DFT results

rVV10 predicts that rhombohedral PbLiNaGeCl₆ (R3) (remark: doubtful: it includes the strain energy of another functional's geometry) has a Li₂PbGeCl₆–Na₂PbGeCl₆ mixing energy (R3 endmembers as reference) of 5.737 meV/atom.